Computed values

When tetragonal CaPbHf2O6 [P4/mmm, no. 123] is calculated with DFT (LDA) (remark: doubtful), the mean electron mass is 0.47 electron masses. When a 2D sheet of MoSTe (uniaxially strained by -1% along a shortest lattice vector) is calculated with PBEsol+D3(BJ) (remark: doubtful), the mean electron mass is 0.63 electron masses.